Formula & Space group & System & Theory & Remark & Result \\
\hline
AlGaInN$_3$ & P3m1 & +0.75% biaxial strain in the (11-20) plane & PBE & - & energy relative to the unstrained cell 1.531 meV/atom; mean in-plane stress, positive in tension 3.256 GPa \\
HfZr3Si4Se4 & I4mm & - & MACE-MPA-0 (machine-learned potential) & doubtful: it relaxed to a cell whose proportions differ from the given one's by over 8% & elastic constant C44 86.33 GPa; Poisson's ratio (Hill average) 0.182; longitudinal speed of sound in a polycrystal 5.527 km/s; transverse speed of sound in a polycrystal 3.447 km/s; elastic Debye temperature 427.9 K \\
CrPS$_4$ & C2/m & spins alternating (110) planes & r2SCAN & - & net moment 0.00 μB per atom \\
CuLiBr$_2$ & P$\bar{4}$m2 & +0.75% biaxial strain in the (001) plane & PBE & - & calculated band gap 1.81 eV \\